formula & symmetry & system & functional & average DOS within approximately ±0.2 eV of the Fermi level [states/eV per atom] & average band velocity magnitude at E$_{F}$ [10⁵ m/s] & strain energy per atom [meV per atom] & avg. in-plane stress (+ = tension) [GPa] \\
\hline
SrAuAs & P-6m2, #187 & -2.4% (0001) biaxial strain & TM & 0.300 & 4.212 & 18.38 & -5.146 \\